With PET-OMat-S (machine-learned potential), we obtain for MgGeTe2 (#166) (remark: without LO-TO splitting) a highest zone-center phonon of 208 cm-1.
Calculations on Hf2TiMnAl3 (#183) (+2% axial strain along [11-20] at fixed cross-section) with PBEsol (remark: without LO-TO splitting) yield a highest zone-center phonon of 485 cm-1.